DFT results

amorphous In-Ga oxide (In:Ga = 1:5), In atom (bonded to 6 O; 3.46 Å from the defect) at an O vacancy holding one H (charge +1; as H on metal; the missing O was bonded to 3 Ga; nearest metals Ga at 2.0 Å, Ga at 2.1 Å, Ga at 2.2 Å, In at 3.5 Å and In at 3.7 Å); HSE06 on r²SCAN geometries (remark: such values missed their lab check, which had only other elements; a learned potential made the glass); C_Q(¹¹⁵In): 184 MHz
amorphous InGaZnO_x (In/Ga/Zn molar ratio 2/2/1), O atom (neighbours Ga at 1.86 Å (which has 5 O), Ga at 1.90 Å (5 O), Zn at 2.02 Å (5 O)), quenched sample no. 5, free of defects, convolved with a 1 eV broadening function, energies calibrated on the observed peak of ZnO; r²SCAN with a full core hole (remark: not checked against measurements; a learned potential made the glass); O K-edge absorption cross section at the 1st of 4 peaks: 1.21 Mb; maximum cross-section σ_max of O K-edge absorption peak 2 of 4: 0.83 Mb; oxygen K-edge X-ray absorption cross section at peak 3 of 4: 0.61 Mb; photoabsorption cross-section σ at O K-edge peak 4 of 4: 0.49 Mb
V_O in a-In-W-O (In:W = 14:1), averaged over sites, EF = CBM, ½O2 reference; HSE06 (relaxed in HSE06) (remark: a learned potential made the glass; not checked against measurements; single trapped electrons weren't searched, and may be lower in hybrids); defect formation energy, q = +2: 2.11 eV
diamond-cubic Ge (Fd-3m), interstitial Cr, at the measured lattice, charge +1, spin 5/2, about Td symmetry, nucleus: Ge with 4 Ge at 2.43 to 2.44 Å, 5.01 Å from the atom with the most spin, mean of 4 alike; HSE06; atomic spin population (Voronoi partitioning): 0.003 electrons; Ns↑ − Ns↓ in the atom's PAW sphere: 0.003 electrons; PAW-sphere p spin population of the atom: -0.002 electrons; integrated d spin density inside the atomic PAW sphere: 0.001 electrons
a single Hf adatom at a B step (with a triangular microfacet) of Pt(111); transition-state theory on r²SCAN+rVV10 with PBEsol's prefactor (remark: this method missed its lab check on barriers; the adatom is metastable, as it's lower once it enters or rearranges the surface; the slab's magnetism may be an artefact); hop frequency per pathway along the bottom of the step at 25 °C: 8.4 s⁻¹; hop frequency per pathway along the bottom of the step at 100 °C: 1500 s⁻¹; hop frequency per pathway along the bottom of the step at 250 °C: 590000 s⁻¹; hop frequency per pathway along the bottom of the step at 400 °C: 1.6e+07 s⁻¹
baddeleyite-type HfO2, N–Ca complex (N_O–Ca_Hf), charge -2, spin 1/2, on the O site with 4 Hf at a mean 2.20 Å, about C1 symmetry, nucleus: Hf with 6 O at 2.08 to 2.24 Å and 1 N at 2.19 Å, 2.19 Å from the atom with the most spin; HSE06 (remark: the isotropic part lacks core polarization); principal component of A(¹⁷⁷Hf) with the smallest absolute value: -19.4 MHz; intermediate-magnitude principal value of the ¹⁷⁷Hf hyperfine tensor: -20.0 MHz; ¹⁷⁷Hf HFC principal value Aii (greatest in magnitude): -22.6 MHz
the reaction ScBr3(g) + 5/2 SiH2Cl2(g) → ScSi(s) + 3/2 SiBr2(g) + 5 HCl(g); RPBE//rev-vdW-DF2 (remark: this method missed its lab check, putting depositions too far uphill); electronic energy of reaction: 6.20 eV; reaction free energy at 200 °C with each gas at 1 bar: 4.32 eV; reaction free energy at 300 °C with each gas at 1 bar: 3.95 eV; reaction free energy at 400 °C with each gas at 1 bar: 3.59 eV
wurtzite GaN (P63mc), As on N's site next to Fe on Ga's site, charge +2, spin 5/2, about Cs symmetry, nucleus: Ga with 4 N at 1.93 to 1.96 Å, 3.29 Å from the atom with the most spin, mean of 2 alike; DD-PBE0 on HSE06 geometries (remark: a state with opposed spins is lower; not HSE06's ground state; the isotropic part lacks core polarization); isotropic hyperfine parameter a(⁶⁹Ga): 6.55 MHz; Ga-69 dipolar hyperfine constant A_dip (A∥ = A_iso + 2A_dip): 1.22 MHz
bare (0001) face of low quartz (SiO2) terminated by siloxane groups, reaction ZrCl4 → ZrCl3* + Cl* (dissociative adsorption), simulation box cross-sectional area: 1.44 nm2; r²SCAN+rVV10; change in the supercell dipole moment along the outward surface normal from the pre-reaction surface to the TS: -0.56 e Å
MFM capacitor at 0 V (ferroelectric: Pca21 Hf0.5Zr0.5O2 (111), both electrodes: Rh (111)), 6 cation planes thick, ordered alloy, fcc Rh strained to fit the film, abrupt single-domain model, polarization counted from cubic fluorite, with 1/2 O added and 1/2 H added for each outermost cation at its top interface, polarized away from the top interface; TASK on r²SCAN+rVV10 geometries (remark: the same calculation in HSE06 missed its lab check); n-type Schottky barrier with polarisation pointing away from the interface: 2.69 eV; n-type SBH (polarization into the interface): 2.62 eV; φBp at the interface where P points from the electrode into the film: 2.65 eV; φBp at the interface where P points from the film into the electrode: 2.72 eV
GaAs (F-43m), ordered alloy formed by replacing 1 out of every 8 As atoms with Si, Ga8As7Si (F-43m), uncharged cell, pure shear stress on (111) along [11-2], other stresses zero; r2SCAN; shear force per unit deformed area at 42% shear strain: 6.08 GPa
gaseous Y(OEt)3, name: triethoxoyttrium; ωB97M-V//ωB97X-D3(BJ) (remark: not checked against measurements); vertical IP: 9.27 eV; adiabatic ionisation potential (AIP): 8.50 eV; electron affinity (vertical): 0.12 eV; adiabatic electron affinity (EA_a): 0.36 eV; first VDE of the corresponding monoanion: 0.57 eV